Calculated properties

Rb₂ZnO₂ in Cmcm by r2SCAN+rVV10 => energy of formation -1.39 eV/atom
Sc₃RhO₆ in R3̄ by r2SCAN+rVV10 => energy of formation -3.06 eV/atom
GeOS in Cmc2₁ by r²SCAN => electronic permittivity 4.12
CaRhAlSi₂ in P4/nmm by r²SCAN => energy of formation -0.66 eV/atom
La₄BiO₄(SO₄)(OH)S₂ in P2₁/c by r²SCAN => density 5.67 g/cm³, energy above competing phases 12 meV/atom, cohesive energy 5.67 eV/atom
Tl₄SrSe₃ in I4/mcm by r2SCAN+rVV10 => hole mass in the heaviest direction 0.33 mₑ, holes' distance to the next band at their edge 1.04 eV, electrons' least distance to the next band, among the states near their edge 0.64 eV, holes' least distance to the next band, among the states near their edge 0.85 eV, mean mass of the heavier carrier 0.21 mₑ, contrast between the electrons' and the holes' directions 1.4
Ag6ZnGa in Fm-3m by GGA-PBEsol => volume 16.2 Å³/atom
rhombohedral CsPbF₃ by r2SCAN+rVV10 => theoretical band gap 4.09 eV